Calculated properties

formula & case & theory & remark & result \\
\hline
BH2OC(CH3)(CHC(CH3)(O))* → BHOC(CH3)(CHC(CH3)(O))* + H* on Ru(0001) & - & optB88-vdW//rev-vdW-DF2 & the same calculation in rev-vdW-DF2 missed its lab check & activation barrier from the adsorbed reactant 0.10 eV; energy of the transition state relative to the gas-phase reactant -2.41 eV \\
dissociation of adsorbed SiCl2 into adsorbed SiCl and Cl on Si-precovered Mo(110) (14.3 Si atoms per nm²) & 1.12 nm² cell & rev-vdW-DF2 & this method missed its lab check on clean surfaces' barriers; the surface itself rearranges; the layer rearranges into a higher form than its reference, and a lower one may exist & activation barrier from the adsorbed reactant 0.62 eV \\